| compound | symmetry | system | method | remark | result |
|---|---|---|---|---|---|
| Mg2ScSn | P4/mmm | +2.4% biaxial strain in the (001) plane, other dimensions held | WC | - | N(E) within ~0.2 eV of EF 0.399 states/eV per atom; average electron speed at the Fermi level 6.170 10⁵ m/s; strain energy 11.78 meV/atom; mean in-plane stress σ∥ (positive = tensile) 3.450 GPa |
| TiPdGe | P63/mmc, no. 194 | - | HSE06 | doubtful | N(E) within ~0.2 eV of EF 0.626 states/eV per atom |
| ZnPd2Cu | Fm-3m, no. 225 | (110) in-plane biaxial strain of +0.8% | LDA | - | N(E) within ~0.2 eV of EF 0.175 states/eV per atom; average electron speed at the Fermi level 9.478 10⁵ m/s |
| Ag2NiCu | P4/mmm, no. 123 | - | r²SCAN | - | N(E) within ~0.2 eV of EF 0.524 states/eV per atom; average electron speed at the Fermi level 5.589 10⁵ m/s; free-carrier plasma energy averaged over all directions 6.142 eV; ωp (basal plane) 6.153 eV; c-axis Drude plasma frequency 6.122 eV; product of resistivity and electron mean free path, averaged over directions 8.800 10⁻¹⁶ Ω m² |
| LaAuZnAl2 | I-4m2, no. 119 | - | r²SCAN+D4 | - | N(E) within ~0.2 eV of EF 0.369 states/eV per atom |
| NbMnRuIr | F-43m, no. 216 | - | LDA | - | N(E) within ~0.2 eV of EF 0.451 states/eV per atom; average electron speed at the Fermi level 3.965 10⁵ m/s; spin polarisation in the vicinity of the Fermi level 29.76 %; maximum local spin moment 3.548 μB |
| Ga4PAsSb2 | R3m, no. 160 | under an applied pressure of 6 GPa | r²SCAN+rVV10 | - | N(E) within ~0.2 eV of EF 0.013 states/eV per atom |
| BaY2Ag3 | P4/mmm, no. 123 | - | PBEsol | - | N(E) within ~0.2 eV of EF 0.711 states/eV per atom; free-carrier plasma energy averaged over all directions 4.309 eV; ωp (basal plane) 4.875 eV; c-axis Drude plasma frequency 2.858 eV; product of resistivity and electron mean free path, averaged over directions 13.86 10⁻¹⁶ Ω m²; in-plane ρ0 × λ (⊥ c) 11.19 10⁻¹⁶ Ω m² |
| CuAl3 | P21/m | on the lattice of AgAl3 | r²SCAN+SOC | - | N(E) within ~0.2 eV of EF 0.339 states/eV per atom |
| La2PtTe | R-3m | - | r²SCAN | - | N(E) within ~0.2 eV of EF 0.553 states/eV per atom; average electron speed at the Fermi level 2.856 10⁵ m/s |
| Y2Ni2Te | P-6m2, no. 187 | - | LDA | - | N(E) within ~0.2 eV of EF 1.165 states/eV per atom |
| RuCu | I41/amd | - | PBEsol | - | N(E) within ~0.2 eV of EF 0.999 states/eV per atom; average electron speed at the Fermi level 3.268 10⁵ m/s; GH 85.01 GPa; E_Hill 229.3 GPa; elastic stiffness constant C11 306.5 GPa; elastic stiffness constant C12 214.1 GPa |
| MoPAs | Cmc21, no. 36 | - | LAK | - | N(E) within ~0.2 eV of EF 0.152 states/eV per atom |
| TiMoZnAl | Pmmm | - | vdW-DF3-opt1 | - | N(E) within ~0.2 eV of EF 0.515 states/eV per atom; average electron speed at the Fermi level 4.155 10⁵ m/s |
| ordered Hf0.5Ti0.5Ge | R-3m, no. 166 | - | PBEsol | - | N(E) within ~0.2 eV of EF 0.281 states/eV per atom; average electron speed at the Fermi level 3.986 10⁵ m/s; GH 41.50 GPa; E_Hill 111.8 GPa; elastic stiffness constant C11 183.3 GPa; elastic stiffness constant C12 73.84 GPa |
| fcc Ca | - | - | WC | - | N(E) within ~0.2 eV of EF 1.328 states/eV per atom; average electron speed at the Fermi level 3.926 10⁵ m/s |
| Sc3IrGa2Al3 | P-62m, no. 189 | - | N12 | - | N(E) within ~0.2 eV of EF 0.376 states/eV per atom |
| Nb4W3Mo2 | P-3m1, no. 164 | - | AM05 | - | N(E) within ~0.2 eV of EF 0.522 states/eV per atom |
| BaAu4ZnIn | I-4m2, no. 119 | - | LDA | - | N(E) within ~0.2 eV of EF 0.366 states/eV per atom |
| L12 Pt3Ni | Pm-3m, no. 221 | [110]–[001] shear strain: +6.75% | PBEsol | - | N(E) within ~0.2 eV of EF 1.540 states/eV per atom; average electron speed at the Fermi level 2.945 10⁵ m/s; spin polarisation in the vicinity of the Fermi level -41.97 %; maximum local spin moment 0.696 μB; σ_shear 8.130 GPa |
| VAl | P21/m | - | MS-B86bl | - | N(E) within ~0.2 eV of EF 0.654 states/eV per atom; average electron speed at the Fermi level 2.714 10⁵ m/s |
| HfIrCuAl | F-43m, no. 216 | - | HISS | - | N(E) within ~0.2 eV of EF 0.500 states/eV per atom; average electron speed at the Fermi level 5.036 10⁵ m/s; GH 48.75 GPa; E_Hill 134.7 GPa; elastic stiffness constant C11 231.5 GPa; elastic stiffness constant C12 169.2 GPa |
| ordered GaAs0.2Sb0.8 | R3m, no. 160 | - | SG4 | - | N(E) within ~0.2 eV of EF 0.035 states/eV per atom |
| BaRh3Al2 | P6/mmm | - | LDA | - | N(E) within ~0.2 eV of EF 0.382 states/eV per atom |